Simulation summary

Task: estimate the DFT-PBEsol result for an Au dopant on a Rh site ($\mathrm{Au_{Rh}}$) in TaNbMoRh (F$\bar{4}$3m) (sublattice concentration 1/8).
Answer: electronic density of states near the Fermi level (within about 0.4 eV) 0.883 states/eV per atom

Task: estimate the DFT-r2SCAN result for In substituting for Sb in YPd6Sb (P4/mmm) (1 in 4).
Answer: electronic density of states near the Fermi level (within about 0.4 eV) 0.384 states/eV per atom

Task: estimate the DFT-r2SCAN result for a Pb dopant on a Sr site ($\mathrm{Pb_{Sr}}$) in infinite-layer SrCuO$_2$ (P4/mmm) (sublattice concentration 1/8).
Answer: electronic density of states near the Fermi level (within about 0.4 eV) 0.202 states/eV per atom

Task: estimate the HISS result for a Mn dopant on a Hf site ($\mathrm{Mn_{Hf}}$) in MgHfPd$_2$ (Fm$\bar{3}$m) (sublattice concentration 1/8).
Answer: electronic density of states near the Fermi level (within about 0.4 eV) 0.454 states/eV per atom, spin polarisation in the vicinity of the Fermi level -1.79 %, total magnetic moment per cell 4.953 μ_B and maximum local spin moment 4.662 μ_B

Q: What does DFT-PBEsol give for a neutral O vacancy in Sr3InO (Pmma) (30-atom cell)?
A: The electronic density of states near the Fermi level (within about 0.4 eV) is 0.649 states/eV per atom.

Q: What does HSEsol give for VMoMn4 (F-43m)?
A: The electronic density of states near the Fermi level (within about 0.4 eV) is 0.784 states/eV per atom.

Q: What does r2SCAN+SOC give for a Nb dopant on a Ta site ($\mathrm{Nb_{Ta}}$) (next to 3 Mo and 11 Ta) in Ta$_6$Mo (R$\bar{3}$m) (sublattice concentration 1/24)?
A: The electronic density of states near the Fermi level (within about 0.4 eV) is 1.134 states/eV per atom.

Task: estimate the r2SCAN+D4 result for a neutral missing Au atom ($\mathrm{v_{Au}}$) in Sr$_2$Au (I4/mcm) (24 atoms/cell).
Answer: electronic density of states near the Fermi level (within about 0.4 eV) 0.768 states/eV per atom

Task: estimate the DFT-PBEsol result for Zr3Nb4N7 (Cm).
Answer: electronic density of states near the Fermi level (within about 0.4 eV) 0.331 states/eV per atom

Q: What does r2SCAN+SOC give for a neutral Hf vacancy (site 2 of 2) in Hf3Rh2CuGaAl2 (Cm) (27-atom cell)?
A: The electronic density of states near the Fermi level (within about 0.4 eV) is 0.454 states/eV per atom.

Task: estimate the DFT-HSE06 result for CaMnRhP$_2$ (I$\bar{4}$m2).
Answer: electronic density of states near the Fermi level (within about 0.4 eV) 0.292 states/eV per atom

Task: estimate the vdW-DF3-opt1 result for an Au dopant on an Ag site ($\mathrm{Au_{Ag}}$) in Ni$_4$AgIn (F$\bar{4}$3m) (sublattice concentration 1/4) (remark: not the ground state; doubtful).
Answer: electronic density of states near the Fermi level (within about 0.4 eV) 1.020 states/eV per atom